Calculated properties

With DFT-r2SCAN, we obtain for As substituting for Si at the Σ7 (321)[-111] symmetric tilt grain boundary in diamond-cubic Si (substituting on the most open Si site, charge +1, one solute atom per 1.66 nm²) (remark: not checked against measurements; no finite-size charge correction) a solute segregation energy, referenced to a substitutional site in bulk Si (negative values favour segregation) of 0.03 eV.